First-principles data

Calculations on the Mo_Si defect in 3C-SiC (3C polytype, charge +1, spin 1/2, about D2d symmetry, nucleus: Mo with 4 C at 1.98 Å, part of the defect and with the most spin) with HSE06 (remark: transition-metal guests' couplings missed their lab check; the orbital term is left out, and may be large) yield a ⁹⁵Mo Fermi-contact hyperfine constant of 55.5 MHz and an anisotropic ⁹⁵Mo hyperfine constant b (A∥ = a + 2b) of 27.6 MHz.